First-principles data

Q: What does GW (G0W0@HSE06) give for Ca2OTe [P4/nmm]?
A: The computed minimum direct band gap is 3.565 eV.

Task: estimate the LAK result for CsRbH2S2 [Pm] (+0.75% biaxial strain in the (100) plane).
Answer: computed minimum direct band gap 3.448 eV

Task: estimate the GW (G0W0@r²SCAN) result for BiLi2RbBr3Cl3 [P1] (biaxial ε∥ = +0.5%, (100) plane).
Answer: computed minimum direct band gap 5.793 eV

Q: What does HSE06 give for ZrAl2BaO6 [P-3m1]?
A: The computed minimum direct band gap is 3.993 eV.